Simulation summary

DFT-HSE06 gives rhombohedral SrInGaSnO6 (space group No. 146) a volume per atom of 12.6 Å³/atom. DFT-r2SCAN gives tetragonal Sr2Ca2P2S (space group No. 139) a hole conductivity effective mass (directional harmonic mean) of 0.553 m0. BLYP+D3(BJ) gives K4Li4SeSTe2 (space group I4mm) a frequency of the highest optical mode at Γ in the computed cell of 434.5 cm⁻¹. DFT-PBEsol predicts that Li2SnO3 (space group Cmmm) has a Debye temperature Θ_D from the average sound velocity of 444.9 K. DFT-HSE06 gives orthorhombic La4AsTe3 (space group No. 65) (remark: doubtful: it includes the strain energy of another functional's geometry) a formation energy of -1.86 eV per atom. DFT-r2SCAN predicts that TiTa2Cr (space group P4/mmm) has a volume per atom of 16.1 Å³/atom. PET-OMat-S (machine-learned potential) predicts that Li2MgSnS4 (space group P2/m) has a bulk modulus B of 49 GPa. HSE06+BSE predicts that tetragonal Hf2ZrSiO8 (space group No. 121) has a binding energy E_b of the lowest-energy direct exciton of 0.802 eV and a refractive index at 589 nm including excitonic effects of 2.143. DFT-HSE06 gives ZrMo4VN6 (space group R3) a volume per atom of 9.8 Å³/atom. DFT-r2SCAN gives rhombohedral perovskite PrNiO3 a net magnetic moment μ of 0.60 μB/atom. DFT-PBEsol predicts that Ca2Au2AsSb (space group P3m1) has an elastic modulus C33 of 46.31 GPa, an elastic modulus C44 of 32.42 GPa, a ν (Hill average) of 0.278, an isotropic aggregate V_P of 3.455 km/s, a polycrystalline transverse sound velocity of 1.917 km/s and a Debye temperature Θ_D from the average sound velocity of 224.4 K. MS-B86bl predicts that orthorhombic Ru2PtAl3 (space group No. 65) has a density of states within about 0.2 eV of the Fermi energy of 0.240 states/eV per atom. PET-MAD-S 1.6 (machine-learned potential) gives Zn4STe3 (space group Pmm2) an orientation-averaged phonon thermal conductivity at room temperature of 11.39 W/(m K) and an average κ_L at room temperature (isotopically pure) of 11.82 W/(m K). PBEsol+DMFT gives tetragonal CrNi2Pd (space group No. 123) a maximum dynamically screened moment of a d shell in the paramagnetic state of 3.398 μB and an instantaneous d-shell moment (maximum over sites) of 3.686 μB. DFT-r2SCAN gives monoclinic Zr3Ti3C4 (space group No. 5) a mean distance d_avg of the 4 nearest atoms from the Ti site of 2.211 Å. r2SCAN+rVV10 gives rhombohedral Sr2SI2 (space group No. 166) a volume per atom of 36.9 Å³/atom.